Computed values

| compound | space group | case | theory | remark | highest Γ-point phonon frequency [cm⁻¹] |
|---|---|---|---|---|---|
| Ca6ZrSe8 | Fm-3m | +2.4% biaxial strain in the (111) plane, other dimensions held | r2SCAN meta-GGA | without LO-TO splitting | 251 |
| CoNiAgCu | Pmm2 | - | PET-OMat-S (machine-learned potential) | without LO-TO splitting | 254 |
| CaZrN2 | R-3m | at 3 GPa | DFT (PBEsol) | without LO-TO splitting | 614 |
| MgMoSe₄ | P2/c | - | DFT (PBEsol) | without LO-TO splitting | 267 |